Q: What does PBEsol ΔSCF on r²SCAN+rVV10 geometries give for a surface Zr atom (bonded to 7 O, and to F of the adsorbate; 1.4 Å below the adsorbate-free surface's top heavy atom) beside reacted hexafluorobutadiene (split into C4F4 (on O and Zr) and 2 × F (on Zr)) on bare monoclinic ZrO2(-111) (coverage 0.75 per nm²) (remark: its lab check passed, but had no case like this; its calibration, in a metal, may not carry over; other products may be lower; less sure for a transition metal in a compound)?
A: The core-level Zr 3d5/2 binding energy (from the vacuum level of the adsorbate-free surface, calibrated to one measured line) is 186.30 eV.